[r²SCAN+rVV10] clean copper (111) surface, tricarbonyl(trimethylenemethane)ruthenium adsorbed on a full inhibitor layer of butyl(dimethylamino)dimethylsilane (bound by SiMe2(nBu)(NMe2) → SiC8H20N* + ½ H2; 1.3 per nm²), 1.48 nm² supercell: d(H_ads–Cu_surf), shortest = 2.85 Å, h(Ru) of the precursor above the uppermost heavy atom of the unperturbed layer = 0.9 Å, net Bader charge on the adsorbed molecule = -0.05 e